Computed values

| Compound | Symmetry | Method | V/N [Å3/atom] |
|---|---|---|---|
| FeCoB2 | Pmn2_1 | PET-OMat-S (machine-learned potential) | 7.9 |